First-principles data

## wolframite-type scandium tantalate(010) surface (P2/c)
r2SCAN meta-GGA results
ionization potential (IP): 7.29 eV

## ordered LiTe0.5S1.5(100) surface (P2_1/c)
r2SCAN+rVV10 results
ionization potential (IP): 5.64 eV

## Bi2Te3O10(310) surface (C2/c)
r2SCAN meta-GGA results
ionization potential (IP): 6.76 eV

## calcio-olivine (dicalcium silicate), (100) facet
r2SCAN+rVV10 results
ionization potential (IP): 4.54 eV

## cobalt chromate(112) surface (Cmcm)
r2SCAN meta-GGA results
ionization potential (IP): 6.71 eV

## monoclinic BiSrO3(101) surface
r2SCAN meta-GGA results
ionization potential (IP): 4.00 eV

## Li2CaSiSe4 (I-42m), (100) surface
r2SCAN+rVV10 results
ionization potential (IP): 6.33 eV

## ScInS3 (scandium indium sulfide) (Fddd), (100) facet
r2SCAN meta-GGA results
ionization potential (IP): 6.12 eV

## Ca6NbO8 (calcium niobium oxide) (Fm-3m), (111) facet
r2SCAN meta-GGA results
ionization potential (IP): 3.03 eV

## SnMg2GeN4(010) surface (Pc)
r2SCAN meta-GGA results
ionization potential (IP): 5.15 eV

## LaSiAs3 (Pna21), (110) surface
r2SCAN meta-GGA results
ionization potential (IP): 4.43 eV

## BaK2Sb2O7(001) surface (I4/mmm)
r2SCAN meta-GGA results
ionization potential (IP): 4.61 eV

## calcium phosphide(0001) surface (P-3m1)
r2SCAN meta-GGA results
ionization potential (IP): 3.02 eV

## thallium pyrovanadate(0001) surface (P-3m1)
r2SCAN meta-GGA results
ionization potential (IP): 5.20 eV

## PbMgO3 (lead magnesium oxide) (R3c), (11-20) facet
r2SCAN meta-GGA results
ionization potential (IP): 7.22 eV

## AlSb (F-43m), (110) surface
r2SCAN+rVV10 results
ionization potential (IP): 5.09 eV
lab value: ionisation energy = 5.22 eV (single crystal, (110) face, 2e+17 carriers per cm³, 300 K, p-type, photoemission threshold)

## antifluorite sodium sulfide(111) surface
r2SCAN+rVV10 results
ionization potential (IP): 4.19 eV

## stibnite Sb2S3 (Pnma), (100) surface
r2SCAN+rVV10 results
ionization potential (IP): 5.70 eV

## HgAl2O(BO3)2 (R32), (10-14) surface
r2SCAN meta-GGA results
ionization potential (IP): 7.70 eV

## NaAgCdS2 (sodium silver cadmium sulfide) (P2/m), (111) facet
r2SCAN+rVV10 results
ionization potential (IP): 4.98 eV

## BaGdCuO2(BO3) (P4bm), (100) surface
r2SCAN meta-GGA results
ionization potential (IP): 5.65 eV

## Mg2AsN3(100) surface (Cmc2_1)
r2SCAN meta-GGA results
ionization potential (IP): 4.50 eV

## Zr2N2S(0001) surface (P6_3/mmc)
r2SCAN+rVV10 results
ionization potential (IP): 6.77 eV

## HgBeTe2 (mercury beryllium telluride) (I-42d), (102) facet
r2SCAN+rVV10 results
ionization potential (IP): 5.35 eV

## Si2(CN2)N2 (Aea2), (100) surface
r2SCAN+rVV10 results
ionization potential (IP): 6.80 eV

## Li3BP2O8 (P-1), (10-1) surface
r2SCAN meta-GGA results
ionization potential (IP): 6.85 eV

## Tl3HoS3 (thallium holmium sulfide) (P2_1/m), (001) facet
r2SCAN+rVV10 results
remark: 4f levels left out
ionization potential (IP): 4.64 eV

## Na2Cd(SO4)2·2H2O(010) surface (P2_1/c)
r2SCAN+rVV10 results
ionization potential (IP): 6.99 eV

## LiSi3P3(010) surface (Pmc2_1)
r2SCAN meta-GGA results
ionization potential (IP): 5.09 eV

## Rb3BAs2 (C2/c), (11-1) surface
r2SCAN meta-GGA results
ionization potential (IP): 2.99 eV

## pyrite-type magnesium ditelluride(100) surface (Pa-3)
r2SCAN+rVV10 results
ionization potential (IP): 5.29 eV

## MgCdZn2Se4 (magnesium cadmium zinc selenide) (I-42m), (102) facet
r2SCAN meta-GGA results
ionization potential (IP): 6.10 eV